First-principles data

We ran r²SCAN+rVV10 on BaTiSi3O9(11-20) [P-6c2] with a Zr3O(0001) [R-3c] overlayer and found that its shortest nearest-neighbor distance across the interface is 2.17 Å and its interface dipole is -0.19 eV.
When InN(10-10) [P63mc] with a WN(10-10) [P-6m2] overlayer is calculated with r²SCAN+rVV10, the shortest nearest-neighbor distance across the interface is 1.88 Å and the interface dipole is 1.00 eV.
When CdS(10-10) [P63mc] with a TiAlN2(001) [P4/mmm] [rock salt (100)] overlayer is calculated with r²SCAN+rVV10, the shortest nearest-neighbor distance across the interface is 2.46 Å and the interface dipole is -3.05 eV.
When P-62m TaN(10-11) on P2/c GdTaO4(001) is calculated with r²SCAN+rVV10, the shortest nearest-neighbor distance across the interface is 1.94 Å and the interface dipole is 0.01 eV.